Q: What does r²SCAN+rVV10 give for tetrakis(tert-butoxo)hafnium adsorbed on a full inhibitor layer of acetic acid (bound by AcOH + OH* → C2H3O2* + H2O; 6.7 per nm²), less one molecule per cell, on amorphous HfO2 with 6.7 OH per nm² (1.19 nm² cell) (remark: crowded by its periodic images; one patch of a glass that a learned potential made)?
A: The shortest distance from the molecule's Hf to an inhibitor's O is 2.30 Å, the height of the precursor's Hf above the undisturbed layer's top heavy atom is 2.2 Å and the net Bader charge of the adsorbed molecule is -0.02 e.